Computed values

Sr2ZrSnO6 (Fm-3m); PBE; polycrystalline P-wave velocity: 6.835 km/s; transverse sound velocity v_t of the polycrystalline aggregate: 3.959 km/s; Debye temperature Θ_D from the average sound velocity: 538.6 K
ordered Zn0.75Cd0.25O (P-43m); PBE; polycrystalline P-wave velocity: 5.287 km/s; transverse sound velocity v_t of the polycrystalline aggregate: 2.379 km/s; Debye temperature Θ_D from the average sound velocity: 336.8 K
ordered Sn0.5SiGe1.5N4 (Pm); PET-OMat-S+D3(BJ) (machine-learned potential); polycrystalline P-wave velocity: 7.182 km/s; transverse sound velocity v_t of the polycrystalline aggregate: 3.732 km/s; Debye temperature Θ_D from the average sound velocity: 537.0 K
CsK3Br4 (Im-3m); PBE; polycrystalline P-wave velocity: 2.707 km/s; transverse sound velocity v_t of the polycrystalline aggregate: 1.475 km/s; Debye temperature Θ_D from the average sound velocity: 148.6 K
ordered AlAs0.5P0.5 (P21/m); PET-OMAD-S (machine-learned potential); polycrystalline P-wave velocity: 6.120 km/s; transverse sound velocity v_t of the polycrystalline aggregate: 3.353 km/s; Debye temperature Θ_D from the average sound velocity: 395.1 K
Sn2SiGeO8 (Immm); PBEsol; polycrystalline P-wave velocity: 7.797 km/s; transverse sound velocity v_t of the polycrystalline aggregate: 4.300 km/s; Debye temperature Θ_D from the average sound velocity: 654.2 K
Ge2CSi7 (Cm); PET-OMAD-S (machine-learned potential); polycrystalline P-wave velocity: 7.273 km/s; transverse sound velocity v_t of the polycrystalline aggregate: 4.206 km/s; Debye temperature Θ_D from the average sound velocity: 530.0 K
Al3Ga3PN5 (P1); SevenNet-l3i5 (machine-learned potential); polycrystalline P-wave velocity: 7.447 km/s; transverse sound velocity v_t of the polycrystalline aggregate: 4.040 km/s; Debye temperature Θ_D from the average sound velocity: 580.4 K